First-principles data

r²SCAN+rVV10 gives Ge2Ru2O9 (space group Cm) a net magnetization of 0.0 μB/atom.

r2SCAN predicts that KTi3Nb2N6 (space group P-3m1) has a density of 5.68 g cm⁻³, an E_compound − E_competing phases of 86 meV atom⁻¹, a cohesive energy of 6.14 eV per atom and an electronic density of states at the Fermi level N(EF) of 0.38 per eV per atom.

r²SCAN+rVV10 gives Ge(SeO4)2 (space group P-3) a net magnetization of 0.0 μB/atom.

the study of a defect (r²SCAN, against HSE06's band edges) predicts that a P substitutional on S (PS) in gallium(III) sulfide (Ga2S3) (space group Cmc2_1) has a ΔEf of the defect at midgap under optimal growth conditions for its formation of 0.80 eV.

r2SCAN gives EuZr6WO16 (space group P1) (remark: the magnetic order is undecided) a net magnetization of 0.3 μB/atom.

r²SCAN+rVV10 gives Ca3Ag3Mg4F17 (space group Pmc2_1) a shear modulus of 39 GPa and an elastic modulus of 99 GPa.

r²SCAN+rVV10 gives Tl(OH)F2 (space group R3m) a formation energy of -1.4 eV per atom.

a learned potential, on a structure that the potential relaxed and DFT didn't gives TiNb3Al8 (space group P4mm) a MLIP-relaxed volume (no DFT relaxation) of 15.95 Å3/atom, a MLIP formation energy (MLIP-relaxed structure, no DFT relaxation) of -0.399 eV per atom and a MLP-predicted formation energy with respect to competing phases for a structure relaxed by the MLP only, without DFT of 32 meV atom⁻¹.

DD-RSH-CAM with spin-orbit coupling gives CdAl2SnAs4 (space group I-4) an offset of the lowest direct gap above the band gap calculated with DD-RSH-CAM of 0.00 eV.

r2SCAN predicts that Zn3Rh2SnO8 (space group C2/m) has a net magnetization of 0.0 μB/atom.

r2SCAN gives KLaBi2O5 (space group Pnma) a density of 6.58 g cm⁻³, an E_compound − E_competing phases of 62 meV atom⁻¹ and a cohesive energy of 4.63 eV per atom.

r²SCAN+rVV10 gives Mg26BeO27 (space group Fm-3m) a bulk modulus of 172 GPa.

r2SCAN gives Ti4Sb3Te (space group P6_3/mmc) a net magnetization of 0.0 μB/atom.

r²SCAN+rVV10 gives Na2S·5H2O (space group Cmcm) a shear modulus of 12 GPa and an elastic modulus of 33 GPa.

r2SCAN gives the (1 0 0) facet of Ho2MgTe4 (space group Fd-3m) (remark: 4f levels left out) an ionisation potential from a semi-local functional of 5.74 eV and a semilocal EA of 4.71 eV.

r²SCAN+rVV10 gives SbTe2F6 (space group P-1) a density of 4.90 g cm⁻³, an E_compound − E_competing phases of 54 meV atom⁻¹ and a cohesive energy of 3.47 eV per atom.

r2SCAN predicts that Ti2VSn2C2 (space group P-3m1) has a shear modulus of 71 GPa and an elastic modulus of 180 GPa.

r2SCAN gives the (0001) facet of dititanium carbide (Ti2C) (space group P6_3mc) a surface formation energy of 1.9 J/m^2.

r²SCAN+rVV10 gives NaHoGe2Te4 (space group Pm) a bulk modulus of 32 GPa.

r2SCAN predicts that Mn2Fe3Zn (space group P4/mmm) has a shear modulus of 56 GPa and an elastic modulus of 144 GPa.

r2SCAN gives Cu24Ge7Se (space group Imm2) a shear modulus of 46 GPa and an elastic modulus of 124 GPa.

r2SCAN gives rhodium monotelluride (RhTe) (space group P6_3/mmc) a density of 9.58 g cm⁻³, an E_compound − E_competing phases of 54 meV atom⁻¹, a cohesive energy of 4.20 eV per atom and an electronic density of states at the Fermi level N(EF) of 0.58 per eV per atom.

r2SCAN predicts that Na2La2Ti3O10 (space group I4/mmm) has a bulk modulus of 135 GPa.

G0W0 with spin-orbit coupling gives ScGa3O6 (space group Pna2_1) a theoretical energy gap of 5.6 eV.